Calculated properties

1. B-Nb<sub>2</sub>O<sub>5</sub>, ruthenium-for-niobium substitution (RuNb): HSE06 Ru–O nearest-neighbour bond length for charge 0 1.79 angstrom, magnitude of the Ru displacement from its lattice site for defect charge 0 0.15 angstrom, Ru–O nearest-neighbour bond length for charge -1 1.80 angstrom, magnitude of the Ru displacement from its lattice site for defect charge -1 0.17 angstrom, Ru–O nearest-neighbour bond length for charge -2 1.96 angstrom, magnitude of the Ru displacement from its lattice site for defect charge -2 0.23 angstrom
2. B-Ta<sub>2</sub>O<sub>5</sub>, ruthenium interstitial (Ru<sub>i</sub>): r²SCAN Ru–O nearest-neighbour bond length for charge +6 1.82 angstrom, Ru–O nearest-neighbour bond length for charge +5 1.90 angstrom, Ru–O nearest-neighbour bond length for charge +4 1.92 angstrom, Ru–O nearest-neighbour bond length for charge +3 1.99 angstrom, Ru–O nearest-neighbour bond length for charge +2 2.05 angstrom, Ru–O nearest-neighbour bond length for charge 0 2.01 angstrom
3. anatase TiO2 (space group I41/amd), Ru on Ti's site: HSE06 Ru–O nearest-neighbour bond length for charge +1 1.92 angstrom, magnitude of the Ru displacement from its lattice site for defect charge +1 0.00 angstrom, Ru–O nearest-neighbour bond length for charge 0 1.93 angstrom, magnitude of the Ru displacement from its lattice site for defect charge 0 0.01 angstrom, Ru–O nearest-neighbour bond length for charge -1 1.97 angstrom, magnitude of the Ru displacement from its lattice site for defect charge -1 0.04 angstrom